DFT results

| crystal | symmetry | functional | theoretical band gap [eV] | lab value |
|---|---|---|---|---|
| Na2ZnSn2S6 | Fdd2 | HSE06, corrected for spin-orbit coupling | 2.86 | band gap = 2.71 eV (orthorhombic) |